{"formula": "Cs2F4O2Te", "sg": "No. 12", "case": "(010) face, film 9.4 angstroms in thickness", "xc": "HSE12s", "calculated bandgap energy [eV]": 5.46}
{"formula": "ZrNiSi", "sg": "P63mc", "case": "(11-20) surface, 8.0 Å film", "xc": "DFT (LDA)", "density of electronic states g(E) within roughly 0.2 eV on either side of the Fermi level [states/eV per atom]": 0.604}
{"formula": "GaIn4Mg2", "sg": "No. 1", "xc": "DFT-r2SCAN", "density of electronic states g(E) within roughly 0.4 eV on either side of the Fermi level [states/eV per atom]": 0.383}
{"formula": "MoO6TaV", "sg": "No. 113", "case": "(100) face, film 4.8 angstroms in thickness", "xc": "DFT-HSE06", "calculated bandgap energy [eV]": 1.82}
{"formula": "IrZnGa", "sg": "P-62m", "case": "neutral Zn vacancy, 27-atom cell", "xc": "DFT-r2SCAN", "density of electronic states g(E) within roughly 0.4 eV on either side of the Fermi level [states/eV per atom]": 0.358}
{"formula": "AlSbTe3", "sg": "No. 11", "case": "(010) face, film 8.1 angstroms in thickness", "xc": "DFT-HSE06", "VBM depth below vacuum [eV]": 5.72}
{"formula": "HfRhScZn", "sg": "No. 99", "case": "(110) face, film 4.6 angstroms in thickness", "xc": "DFT (LDA)", "specific surface energy [J/m^2]": 1.95}
{"formula": "Rh6S5SbSn6", "sg": "No. 1", "case": "closely spaced impurity pair", "xc": "DFT-PBEsol", "pair interaction energy (negative = attractive) [eV]": -0.244}